First-principles data

Calculations on Cd1 Mg6 O7 in Immm, no. 71 with HSE06+BSE yield a binding energy of the first direct exciton of 0.744 eV and a refractive index n at 589 nm with electron-hole interaction of 1.845.
With HSE06+BSE, we obtain for Br1 H1 K2 S1 in P2<sub>1</sub>/m, no. 11 a binding energy of the first direct exciton of 1.000 eV, an energy of the first bright exciton of 3.546 eV and a refractive index n at 589 nm with electron-hole interaction of 1.867.
With G0W0+BSE, we obtain for Cs2 O4 P1 Tl1 in Imm2, no. 44 a binding energy of the first direct exciton of 0.963 eV, an energy of the first bright exciton of 4.662 eV and a refractive index n at 589 nm with electron-hole interaction of 1.864.
Calculations on B1 Cl1 S1 in P2<sub>1</sub>/m, no. 11 with evGW+BSE yield a binding energy of the first direct exciton of 1.083 eV, an energy of the first bright exciton of 4.402 eV and a refractive index n at 589 nm with electron-hole interaction of 1.913.
Calculations on SrY2F8 in C2/m (-1.5% uniaxial strain along [001], other dimensions held) with HSE06+BSE yield a binding energy of the first direct exciton of 1.701 eV, an energy of the first bright exciton of 7.824 eV and a refractive index n at 589 nm with electron-hole interaction of 1.638.
Calculations on wurtzite BeO (under uniaxial strain of +3.6% in the [1-100] direction, other dimensions fixed) with HSE06+BSE yield a binding energy of the first direct exciton of 0.637 eV, an energy of the first bright exciton of 8.449 eV and a refractive index n at 589 nm with electron-hole interaction of 1.796. As measured, unstrained BeO (bromellite (wurtzite type), P63mc) has a refractive index of 1.719 (at 589 nm). As measured, unstrained BeO (wurtzite, P63mc) has an exciton binding energy of 175 meV, or 0.175 eV.
With HSE06+BSE, we obtain for cubic Rb<sub>2</sub>SiF<sub>6</sub> a binding energy of the first direct exciton of 1.884 eV and a refractive index n at 589 nm with electron-hole interaction of 1.425. When it is measured, the refractive index is 1.3534 (at 589 nm).
Calculations on scheelite LaNbO<sub>4</sub> with HSE06+BSE (remark: doubtful) yield a binding energy of the first direct exciton of 0.902 eV, an energy of the first bright exciton of 5.168 eV and a refractive index n at 589 nm with electron-hole interaction of 2.164. Measurements on LaNbO4 (C2/c) find a refractive index of 2.2 (at 589 nm, greatest principal value).